At the r²SCAN+rVV10 level, BaLaSb [I4/mmm] shows a shear modulus μ of 17.2 GPa, a Young's modulus of 44.3 GPa, a transverse contraction ratio of 0.29, a density ρ of 5.81 g cm⁻³, a bulk modulus B of 34.5 GPa and an A^U of 0.31.
At the r2SCAN meta-GGA level, Sn2Hf5C3 [R-3m, rhombohedral] shows a DOS at the Fermi level of 0.25 per eV per atom.
At the r²SCAN+rVV10 level, CuAu-ordered Ga2SbAs [P-4m2, tetragonal] shows a shear modulus μ of 39.9 GPa, a Young's modulus of 99.1 GPa, a transverse contraction ratio of 0.24, a density ρ of 5.49 g cm⁻³, a bulk modulus B of 63.7 GPa and an A^U of 0.42.
At the r2SCAN meta-GGA level, Ca2LaAl6 [P6/mmm] shows a La quadrupolar coupling constant CQ (absolute value) of 4.10 MHz, a highest-frequency La NQR line of 0.878 MHz, a principal component of the electric field gradient at the aluminum site of 2.55 ×10²¹ V/m², a (Vxx − Vyy)/Vzz at the Al site of 0.45, an Al quadrupolar coupling constant CQ (absolute value) of 9.04 MHz and a highest-frequency Al NQR line of 2.62 MHz.
According to r²SCAN+rVV10, TaI5Cl6 [P-1, triclinic] has an occupation n_5d per Ta atom of 3.2, an occupation n_5p per I atom of 4.9, an occupied I 5p band centre relative to the VBM of -2.01 eV, an occupation n_3p per Cl atom of 5.3 and an occupied Cl 3p band centre relative to the VBM of -2.72 eV.
At the r²SCAN+rVV10 level, Sr3SbSe4 [I4/mmm, tetragonal] shows a theoretical E_gap of 0.0 eV.
At the r2SCAN meta-GGA level, Zn17Mg2 [R-3m, rhombohedral] shows an occupation n_3d per Zn atom of 10 and an occupied Zn 3d band centre relative to EF of -8.01 eV.
At the r2SCAN meta-GGA level, MnW2B2 [Immm, orthorhombic] shows a mean W Bader volume of 13.2 Å3, a mean Mn Bader volume of 9.4 Å3 and a mean B Bader volume of 8.4 Å3.